DFT results

Compound & Symmetry & Theory & E$_f$ [eV atom⁻¹] \\
\hline
Ti4Cd3ZnB7 & P-3m1 & r2SCAN meta-GGA & -0.78 \\
Hf2 N1 Sc3 & R-3m & r2SCAN meta-GGA & -0.71 \\